With DFT-HSE06, we obtain for B$_{\mathrm{C}}$ (next to 3 Ge and 1 Si) in Ge$_{3}$SiC (space group Cm) (1-in-6 replacement) a DOS within ~0.4 eV of E$_{F}$ of 0.066 states/eV per atom. With optPBE-vdW, we obtain for Pt incorporated on the Ir sublattice (4-fold site) in Mg2Ir5CuB2 (space group P4/mbm) (1 in 20) (remark: doubtful) a DOS within ~0.4 eV of E$_{F}$ of 0.481 states/eV per atom. With HISS, we obtain for Ag$_{\mathrm{Mg}}$ in SrMg$_{2}$Cu$_{2}$Sn$_{2}$ (space group R$\bar{3}$m) (1-in-8 replacement) a DOS within ~0.4 eV of E$_{F}$ of 0.153 states/eV per atom. Calculations on a neutral W vacancy (6-fold site) in Nb2WAlC2 (space group P3m1) (48-atom cell) with DFT-r2SCAN yield a DOS within ~0.4 eV of E$_{F}$ of 0.331 states/eV per atom. Calculations on Ti substituting for Zr (next to 8 In, 1 Mg and 3 Zr) in MgZr5In6 (space group P-1) (1 in 10) with r2SCAN+SOC yield a DOS within ~0.4 eV of E$_{F}$ of 0.569 states/eV per atom. With HISS, we obtain for Au$_{\mathrm{Ag}}^{×}$ (site 1 of 7) in AuAg$_{12}$Sn$_{3}$ (space group Amm2) (calculated in a cell of 32 atoms) a DOS within ~0.4 eV of E$_{F}$ of 0.240 states/eV per atom. Calculations on a neutral Sc-on-Ga antisite (14-fold site) in ScCoGa3 (space group Pm-3m) (30-atom cell) with DFT (LDA) yield a DOS within ~0.4 eV of E$_{F}$ of 0.594 states/eV per atom. With MGGAC, we obtain for V$_{\mathrm{Sn}}^{×}$ (site 2 of 2) in β-LiSn (space group I4$_{1}$/amd) (calculated in a cell of 24 atoms) a DOS within ~0.4 eV of E$_{F}$ of 0.245 states/eV per atom. Calculations on Ba$_{3}$RuFe$_{2}$O$_{9}$ (space group P$\bar{3}$m1) with r2SCAN+rVV10 yield a DOS within ~0.4 eV of E$_{F}$ of 0.194 states/eV per atom, a spin polarization near the Fermi level of 34.60 % and a maximum site-projected spin moment of 3.662 Bohr magnetons. Calculations on Pd$_{\mathrm{Pt}}$ in BaPtSi$_{3}$ (space group I4mm) (1-in-5 replacement) with DFT-r2SCAN yield a DOS within ~0.4 eV of E$_{F}$ of 0.313 states/eV per atom. Calculations on V$_{\mathrm{Ca}}^{×}$ in Ba$_{2}$CaAu (space group P4/mmm) (calculated in a cell of 32 atoms) with DFT-PBEsol yield a DOS within ~0.4 eV of E$_{F}$ of 1.049 states/eV per atom. As measured, Fe5Si3 (P63/mcm) has an ordered moment of 1.55 μB (D8_8 (Mn5Si3 type), for Fe, 0 K, 6g site). With DFT-HSE06, we obtain for eta-Fe$_{5}$Si$_{3}$ a DOS within ~0.4 eV of E$_{F}$ of 0.263 states/eV per atom, a spin polarization near the Fermi level of -24.40 % and a maximum site-projected spin moment of 2.638 Bohr magnetons. With BEEF-vdW, we obtain for Sb$_{\mathrm{Sn}}$ in ScZr$_{3}$Sn$_{2}$ (space group P$\bar{4}$m2) (1-in-8 replacement) a DOS within ~0.4 eV of E$_{F}$ of 0.901 states/eV per atom. With r2SCAN+SOC, we obtain for SrPdSi$_{3}$ (space group I4mm) a DOS within ~0.4 eV of E$_{F}$ of 0.312 states/eV per atom. Calculations on Mg$_{4}$Pt$_{2}$InAl (space group P$\bar{6}$m2) with TM yield a DOS within ~0.4 eV of E$_{F}$ of 0.299 states/eV per atom. With rev-vdW-DF2, we obtain for Hf$_{\mathrm{Ti}}^{×}$ in HfTiN$_{2}$ (space group P6$_{3}$/mmc) (calculated in a cell of 32 atoms) a DOS within ~0.4 eV of E$_{F}$ of 0.140 states/eV per atom. Experimentally, Fe3O4 (Fd-3m) has an ordered moment of 3.6 μB (single crystal, for Fe, 298 K, B (octahedral) site, possibly 1.2% Ti, room temperature uncertain). Calculations on ferrosoferric oxide (space group I4$_{1}$/amd) with DFT-PBEsol yield a DOS within ~0.4 eV of E$_{F}$ of 0.861 states/eV per atom, a spin polarization near the Fermi level of -94.01 % and a maximum site-projected spin moment of 3.148 Bohr magnetons. Calculations on Ca$_{2}$TaPt$_{3}$Si$_{4}$ (space group P$\bar{4}$m2) with TM yield a DOS within ~0.4 eV of E$_{F}$ of 0.404 states/eV per atom. Calculations on TiTaNi2Al2Si2 (space group Pmm2) with HSE12 yield a DOS within ~0.4 eV of E$_{F}$ of 0.356 states/eV per atom and an ω$_{max}$(Γ) of the simulation cell of 399.0 cm-1. Calculations on V$_{\mathrm{Sn}}^{×}$ (next to 2 S and 4 Se) in Sn$_{4}$S$_{3}$Se$_{3}$Te$_{2}$ (space group Pm) (calculated in a cell of 24 atoms) with r2SCAN+D3(BJ) yield a DOS within ~0.4 eV of E$_{F}$ of 0.163 states/eV per atom. Calculations on Hf substituting for Ti (next to 3 Al, 12 Mn and 1 Ti) in Ti3Mn8Al (space group P3m1) (1 in 9) with DFT (LDA) yield a DOS within ~0.4 eV of E$_{F}$ of 1.180 states/eV per atom. With DFT-r2SCAN, we obtain for MgLaSn (space group Fmmm) a DOS within ~0.4 eV of E$_{F}$ of 0.440 states/eV per atom, a G$_{H}$ of 34.89 GPa, a modulus of elasticity (Hill average) of 85.77 GPa, a Poisson's ratio (Hill) of 0.229, a longitudinal sound velocity v$_{l}$ (polycrystalline) of 4.296 km s⁻¹ and a speed of sound (shear waves, polycrystal) of 2.546 km s⁻¹. With HISS, we obtain for Cu$_{4}$Al$_{3}$ (space group R$\bar{3}$) a DOS within ~0.4 eV of E$_{F}$ of 0.123 states/eV per atom. With rev-vdW-DF2, we obtain for Sc$_{5}$InAl$_{2}$ (space group I4/mcm) a DOS within ~0.4 eV of E$_{F}$ of 1.111 states/eV per atom.